According to r2SCAN+rVV10, the reaction Ge-O-H* + TiCl4 → Ge-O-TiCl3* + HCl (next cycle's ligand exchange; following O-H* + GeCl4 → O-GeCl3* + HCl and then O-GeCl3* + H2O → O-GeCl2(OH)* + HCl and then O-GeCl2(OH)* + H2O → O-GeCl(OH)2* + HCl and then O-GeCl(OH)2* + H2O → O-Ge(OH)3* + HCl; the grafted Ge is bonded to one O of the surface) on OH-terminated α-cristobalite SiO$_2$(101) with 4.9 OH nm⁻² as single silanols (periodic cell with a 1.63 nm² cross section) (remark: not checked against measurements) has a ΔE$_{ads}$ of the pre-reaction complex (negative when bound) of -0.82 eV, an overall reaction energy ΔE (isolated reactants → isolated products) of -0.25 eV, a pre-desorption reaction energy E$_{rxn}$ (vs. separated reactants) of -0.77 eV and a volatile by-product desorption energy of 0.52 eV.